First-principles data

[LDA] In in P63/mmc, started as P63/mmc: energy relative to bcc = -12.49 meV/atom